crystal, case, theory, remark, log Keq at 25 °C
[MoO3(O2)]²⁻ + H2O2 ⇌ [MoO2(O2)2]²⁻ + H2O in water, "ligand, in any protonation state: peroxide", DLPNO-CCSD(T)/CBS//B3LYP-D4 plus ωB97M-V/SMD solvation with no outer waters, "not checked against measurements, and ωB97M-V/SMD's mean absolute error on binding constants is 8.1 log units", 5.3
formation of [Ge(C2H4NO2)(OH)3(H2O)] from [Ge(OH)4] and C2H5NO2 in aqueous solution, "ligand, in any protonation state: glycinate", DLPNO-CCSD(T)/CBS//B3LYP-D4 plus ωB97M-V/SMD solvation with no outer waters, "not checked against measurements, and ωB97M-V/SMD's mean absolute error on binding constants is 8.1 log units", -5.3